Computed values

formula; space group; case; method; result
tantalum niobium molybdenum phosphide TaNbMo4P6; Cm, #8; -3% biaxial strain in the (100) plane; r²SCAN; "maximum distance from Mo to its first-shell neighbors 2.461 Å; perpendicular strain ε⊥ along the (100) normal 2.901 %"
intermetallic Mo3Mn3IrPt; Pm, #6; +1.5% biaxial strain in the (001) plane; LDA; "maximum distance from Mo to its first-shell neighbors 2.942 Å; perpendicular strain ε⊥ along the (001) normal -1.296 %"
tungsten molybdenum sulfide W3MoS8; Imm2, #44; -; PBE+D3(BJ); maximum distance from Mo to its first-shell neighbors 2.406 Å
tungsten molybdenum silicide W3Mo2Si10; Fmmm, #69; +1.5% uniaxial strain along [100]; GGA-PBEsol; "maximum distance from Mo to its first-shell neighbors 2.633 Å; average transverse strain -0.194 %"
MoFe2B4; Immm; +0.75% uniaxial strain along [001]; GGA-PBEsol; "maximum distance from Mo to its first-shell neighbors 2.459 Å; average transverse strain -0.196 %"
tungsten molybdenum silicide WMo2Si6; C222, #21; +1.6% uniaxial strain along [010]; GGA-PBEsol; "maximum distance from Mo to its first-shell neighbors 2.678 Å; average transverse strain -0.297 %"
tungsten molybdenum nitride WMo2N3; Cmc21, #36; -; r²SCAN; maximum distance from Mo to its first-shell neighbors 2.200 Å
tungsten molybdenum sulfide WMo3S8; Pmm2, #25; -; r2SCAN+rVV10; maximum distance from Mo to its first-shell neighbors 2.412 Å
tungsten molybdenum telluride WMo3Te8; Pm, #6; +1.5% biaxial strain in the (001) plane; PBE+D3(BJ); "maximum distance from Mo to its first-shell neighbors 2.925 Å; perpendicular strain ε⊥ along the (001) normal -1.446 %"
tungsten molybdenum silicide W2MoSi6; C222, #21; -0.5% biaxial strain in the (010) plane; GGA-PBEsol; "maximum distance from Mo to its first-shell neighbors 2.681 Å; perpendicular strain ε⊥ along the (010) normal 0.262 %"
intermetallic WMo; Cmmm, #65; -1% biaxial strain in the (001) plane; GGA-PBE; "maximum distance from Mo to its first-shell neighbors 2.754 Å; perpendicular strain ε⊥ along the (001) normal 0.919 %"
Mo4S5SeTe2; Cm; -1.5% biaxial strain in the (100) plane; rev-vdW-DF2; "maximum distance from Mo to its first-shell neighbors 2.714 Å; perpendicular strain ε⊥ along the (100) normal 0.906 %"
tungsten molybdenum selenide W3MoSe8; Pmm2, #25; +4.5% biaxial strain in the (010) plane; PBE+D3(BJ); "maximum distance from Mo to its first-shell neighbors 2.569 Å; perpendicular strain ε⊥ along the (010) normal -1.647 %"
tungsten molybdenum oxide WMoO6; Amm2, #38; -; GGA-PBE; maximum distance from Mo to its first-shell neighbors 1.900 Å
iron molybdenum silicide FeMoSi2; P21, #4; -1% biaxial strain in the (001) plane; GGA-PBEsol; "maximum distance from Mo to its first-shell neighbors 2.925 Å; perpendicular strain ε⊥ along the (001) normal 1.103 %"
MoCrBi4; C2; +1% uniaxial strain along [001]; GGA-PBEsol; "maximum distance from Mo to its first-shell neighbors 2.821 Å; average transverse strain -0.313 %"
W4Mo3; Fmm2; -0.5% biaxial strain in the (001) plane; GGA-PBEsol; "maximum distance from Mo to its first-shell neighbors 2.727 Å; perpendicular strain ε⊥ along the (001) normal 0.445 %"
WMo3Se8; Pmm2; +1.5% uniaxial strain along [100]; rev-vdW-DF2; "maximum distance from Mo to its first-shell neighbors 2.549 Å; average transverse strain -0.305 %"
Cd2SiMoO7; Cm, #8; -1% uniaxial strain along [010]; GGA-PBEsol; "maximum distance from Mo to its first-shell neighbors 1.830 Å; average transverse strain 0.328 %"
LiMoPO5; Pnma; -0.5% biaxial strain in the (100) plane; LDA; "maximum distance from Mo to its first-shell neighbors 2.091 Å; perpendicular strain ε⊥ along the (100) normal 0.177 %"
zirconium vanadium molybdenum silicide ZrVMoSi6; P2, #3; -0.8% biaxial strain in the (001) plane; GGA-PBEsol; "maximum distance from Mo to its first-shell neighbors 2.749 Å; perpendicular strain ε⊥ along the (001) normal 0.407 %"
molybdenum tin sulfide Mo3SnS8; Pmm2, #25; -; PBE+D3(BJ); maximum distance from Mo to its first-shell neighbors 2.451 Å
intermetallic Nb3MoRu4; Pmmm, #47; at 5 GPa; r²SCAN; "maximum distance from Mo to its first-shell neighbors 2.984 Å; volume change -1.952 %"
intermetallic W5Mo; Cmmm, #65; -2% uniaxial strain along [100]; GGA-PBE; "maximum distance from Mo to its first-shell neighbors 2.752 Å; average transverse strain 0.576 %"